Computed values

When N_{i} in Mn5GeSi2 (#38) is calculated with DFT-r2SCAN, the binding energy of one added N atom is 0.55 eV, the volume that one added N atom takes up is -0.3 Å³ and the change of the cell's net moment with one N atom added is -1.05 μB.
When N_{i} in MgCdTe2 (#115) is calculated with r²SCAN+rVV10, the binding energy of one added N atom is -2.74 eV, the volume that one added N atom takes up is 6.6 Å³ and the change of the cell's net moment with one N atom added is 1 μB.
We ran DFT-r2SCAN on N_{i} in MnFe5 (#38) and found that its binding energy of one added N atom is 0.76 eV, its volume that one added N atom takes up is 4.5 Å³ and its change of the cell's net moment with one N atom added is -1.86 μB.
We ran DFT-r2SCAN on N_{i} in B2 MnNi (#221) and found that its binding energy of one added N atom is -0.38 eV, its volume that one added N atom takes up is 7.4 Å³ and its change of the cell's net moment with one N atom added is -2.27 μB.
We ran DFT-r2SCAN on interstitial N in Ti4Ni2P3 (Amm2) and found that its binding energy of one added N atom is 0.23 eV, its volume that one added N atom takes up is 5.7 Å³ and its change of the cell's net moment with one N atom added is 0.00 μB.
We ran DFT-r2SCAN on N_{i} in CuGe64 (#166) (remark: with the framework broken) and found that its binding energy of one added N atom is -0.95 eV.
We ran DFT-r2SCAN on interstitial N in alpha-Al2O3 (R-3c) and found that its binding energy of one added N atom is -7.12 eV, its volume that one added N atom takes up is 11.0 Å³ and its change of the cell's net moment with one N atom added is 1 μB.
When N_{i} in LaMnSi2 (#63) is calculated with DFT-r2SCAN, the binding energy of one added N atom is 0.21 eV, the volume that one added N atom takes up is 5.9 Å³ and the change of the cell's net moment with one N atom added is 0.14 μB.
When N_{i} in Sc8ZrN6 (#148) is calculated with DFT-r2SCAN, the binding energy of one added N atom is 4.57 eV, the volume that one added N atom takes up is -4.5 Å³ and the change of the cell's net moment with one N atom added is 0.00 μB.
When N_{i} in Cd5ZnO6 (#12) is calculated with DFT-r2SCAN (remark: may include the filling of a band), the binding energy of one added N atom is -3.87 eV.
When N_{i} in Al8Ge (#139) is calculated with DFT-r2SCAN (remark: sensitive to the k-mesh), the binding energy of one added N atom is 1.11 eV.
When interstitial N in MoNiP2 (P63/mmc) is calculated with DFT-r2SCAN, the binding energy of one added N atom is -2.72 eV, the volume that one added N atom takes up is 11.1 Å³ and the change of the cell's net moment with one N atom added is 0.00 μB.